Simulation summary

We ran r²SCAN on the Ir_{Si} defect in ZrSiO4 (zirconium silicate) (space group I41/amd) and found that its distance between Ir and its nearest neighbor O in the +3 charge state is 1.77 Å, its off-center distance of the Ir dopant, charge state +3 is 0.26 Å, its distance between Ir and its nearest neighbor O in the +2 charge state is 1.77 Å, its off-center distance of the Ir dopant, charge state +2 is 0.30 Å, its distance between Ir and its nearest neighbor O in the +1 charge state is 1.83 Å and its off-center distance of the Ir dopant, charge state +1 is 0.01 Å.